First-principles data

Crystal & Space group & System & Functional & Remark & Result \\
\hline
unsupported 6-cation-layer (010) slab cleaved from ferroelectric o-Hf$_{0.5}$Zr$_{0.5}$O$_2$ (Pca21) & - & spontaneous polarization along c, Hf and Zr on alternating atomic planes, substitutional NH on O sites at 2 per 27 Å² of each surface & one-shot HSE06 on r²SCAN+rVV10 orbitals and geometries & not checked against measurements; sensitive to the arrangement of H; the k-mesh can miss a band edge & mean IE of the two faces 6.27 eV; electron affinity referenced to the mean vacuum level of the two surfaces 1.58 eV; calculated E$_g$ (counting any surface states) 4.69 eV \\
SiH2N(C(CH3)(NCH(CH3)2))(CH(CH3)2) adsorbed on Co(0001) & - & - & RPBE//rev-vdW-DF2 & the same calculation in rev-vdW-DF2 missed its lab check & ΔE$_f$ [CH$_4$(g)/NH$_3$(g)/SiH$_4$(g)/H$_2$(g) reference] 8.36 eV \\
reaction Ru(CH2CHCHCH2)(PhEt)* + O* → Ru(PhEt)* + CH2CHCHCH2O* on Ru(10-15) & - & PhEt: ethylbenzene & r²SCAN+rVV10//rev-vdW-DF2 & the same calculation in rev-vdW-DF2 missed its lab check; only an estimate, as no saddle converged & activation barrier from reactants adsorbed at infinite separation 1.05 eV \\
the reaction COOH* → CO* + OH* on Si-terminated PtSi(011) (axes b < a < c) & - & - & harmonic transition-state theory on r²SCAN+rVV10//rev-vdW-DF2 & the same calculation in rev-vdW-DF2 missed its lab check on barriers & log10 of the forward rate constant in s⁻¹ at 200 °C 5.7; log10 of the forward rate constant in s⁻¹ at 300 °C 6.9; log10 of the forward rate constant in s⁻¹ at 400 °C 7.7; common logarithm of the rate constant of the back reaction in s⁻¹ per site, at 300 °C and unit coverages -2.7 \\
amorphous InGaZnO4 & - & O atom (bonded to 3 In and 1 Zn; 3.43 Å from the defect) at an O vacancy (charge 0; the missing O was bonded to 1 In and 3 Zn; nearest metals In at 1.5 Å, Zn at 2.0 Å, Zn at 2.1 Å, Zn at 2.2 Å and Ga at 3.9 Å) & r2SCAN meta-GGA & not checked against measurements; a learned potential made the glass; with the core hole its sign may differ & O 1s BE shift (initial state only) vs. mean O BE of the defect-free film 0.40 eV; initial-state ΔBE(O 1s) vs. the same atom without the defect 0.11 eV \\
Pca2_1 HfO$_2$:(Gd,Sc) with 3.12% Gd and 3.12% Sc on the cation sublattice and 1.56% charge-compensating V_O on the O sublattice & - & 0 GPa, one Hf$_{30}$GdScO$_{63}$ quasirandom supercell, spatially uniform +P to −P switching, tetragonal pathway & DFT-LDA & the same calculation in r2SCAN+rVV10 missed its lab check; real films switch at far lower fields & intrinsic coercive field from max. dE/dP along the path, forward switching 14.8 MV/cm; E$_c$,int from the path's maximum slope, backward direction 13.6 MV/cm \\
interfacial Mn in the Mo(110)/Al$_2$O$_3$(0001) coincidence interface (alpha polymorph of Al$_2$O$_3$, Al-terminated) & - & most open Mo site, solute density 1/0.77 nm⁻², coincidence cell 11:4, twist 7.1°, ε(Al$_2$O$_3$) = 2.4%, -3.9% & r2SCAN meta-GGA & not checked against measurements; an idealized interface, with no sites tried inside the Al2O3; the cell's two interfaces act on each other across the thin layer & E$_{seg}$ relative to a substitutional site in bulk Mo (negative if bound) 0.04 eV \\
zinc-blende GaP & F-43m & N migration by the interstitial mechanism, path: the lowest for long-range travel, charge 0 & r2SCAN meta-GGA & not checked against measurements & lowest principal value of the migration dipole tensor, P$_{saddle}$ − ⟨P$_{ground}$⟩ with the ground state averaged over its orientations (positive when it dilates the lattice) -4.8 eV; middle eigenvalue of ΔP = P$_{saddle}$ − ⟨P$_{ground}$ state⟩, with ⟨ ⟩ the average over orientations (positive for lattice expansion) -1.8 eV; largest principal value of the saddle-point elastic dipole tensor relative to the orientationally averaged ground-state dipole tensor (positive for lattice expansion) 5.3 eV \\
isolated neutral Ni–Rh atom pair & - & lowest state found, referenced to the free atoms & scalar-relativistic Hartree-Fock & not checked against measurements & interaction potential at an internuclear distance of 0.3 Å 8036.2 eV; interaction potential at an internuclear distance of 0.35 Å 5399.5 eV; interaction potential at an internuclear distance of 0.4 Å 3740.1 eV; interaction potential at an internuclear distance of 0.45 Å 2675.8 eV; interaction potential at an internuclear distance of 0.5 Å 1968.1 eV; interaction potential at an internuclear distance of 0.6 Å 1033.3 eV \\
reaction H2* → 2 H* on Mo(110) precovered with 2.3 PhEt per nm² & - & 1.75 nm² cell, PhEt: ethylbenzene & harmonic transition-state theory on rev-vdW-DF2 & this method missed its lab check on clean surfaces' barriers; it may split as it lands & log10 of the forward rate constant in s⁻¹ at 200 °C 12.6; log10 of the forward rate constant in s⁻¹ at 300 °C 12.7; log10 of the forward rate constant in s⁻¹ at 400 °C 12.7 \\
gaseous ethyldimethylamine (NEtMe2) & - & N atom (bonded to 3 C), molecule in isolation & r²SCAN on r²SCAN+rVV10 geometries & - & Bader charge on N in the ground state -1.11 e; net Bader charge of the core-ionized nitrogen atom, core-hole charge included -1.13 e \\
amorphous Si3N4 with 4.3 NH2 and 4.3 NH per nm² & - & etch step (*N)3SiF + HF(g) + H2O(g) → (*N)2SiF2 + *NH + H2O(g) (HF breaking the Si-N back bond, with H2O as the proton's relay), at the Si that starts bonded to F at 1.61, N at 1.74, N at 1.74 and N at 1.75 Å, whose 1.74 Å bond breaks, 1.16 nm² cell & r²SCAN+rVV10 & not checked against measurements; its edge-sharing tetrahedra may be unusually reactive; one patch of a glass that a learned potential made; one site of one small amorphous model; the surface is metastable, as it has a lower form & energy of the separated products relative to the separated reactants -1.23 eV; E(adsorbed products) − E(separated reactants) -1.90 eV; energy required to desorb the volatile reaction product 0.67 eV \\